DFT results

1. NiSn(SO4)2 in C2/m, (001) surface, ending in half a plane of Sn over O, from the bulk band edges: r2SCAN+U ionization potential (IP) 6.52 eV
2. zinc-blende BAs, Be-Si pair (BeB–SiB): HSE06 hybrid DFT binding energy (Be$_{B}$′ + Si$_{B}^{•}$ → (Be$_{B}$–Si$_{B}$)$^{×}$, > 0 is attractive) 0.49 eV
3. SiGe, Ru migration by the interstitial mechanism, ordered zinc-blende, charge 0, unpaired electrons: 2: HSE06 hybrid DFT (remark: The search reached its limit of time before it had tried every likely hop, so a lower path is likelier than usual) three-dimensional diffusion barrier 1.06 eV
4. GaN, diffusion of interstitial P, q=-1: RPA+ on HSE06's orbitals (remark: In r2SCAN a form with the displaced host atom further from the guest, or the host further rearranged, lies up to 0.5 eV below the lowest compact form; In earlier runs, with structures that HSE06 relaxed itself, its barrier was 1.66 eV, so r2SCAN's may not suit this or the later methods; this method missed its lab check) E$_{mig}$ (within the (0 0 1) plane) 1.27 eV
5. orthorhombic ScInSe$_3$ in Cmc2$_1$: r2SCAN+rVV10 single-layer electron affinity 5.36 eV, layer thickness between outermost atomic planes 6.38 Å, interlayer d-spacing of the bulk 9.60 Å, nearest atom-pair distance across the interlayer gap 3.82 Å
6. tetragonal BaMgBiF in P4/nmm, C at the Bi position (CBi): r2SCAN+rVV10 with HSE06 band edges N$_{unpaired}$ (q = 0) 1, N$_{unpaired}$ (q = -1) 0.00
7. rhombohedral aluminum carbide, Pr substituting for Al, site 6c at 0 0 0.29, in the growth that favours it most: r2SCAN with HSE06 band edges formation energy at the VBM for charge state +1 2.62 eV, formation energy at the VBM for charge state 0 3.00 eV, formation energy at the VBM for charge state -1 5.34 eV, formation energy at the VBM for charge state -2 8.08 eV
8. triclinic Li$_8$Ta$_2$O$_9$ in P$\bar{1}$, Dy at the Li position (DyLi), most favourable growth environment for this defect, position 2i, (x, y, z) = (0.29, 0.63, 0.05): r2SCAN with HSE06 band edges (remark: further charges may be stable) midgap formation energy -1.04 eV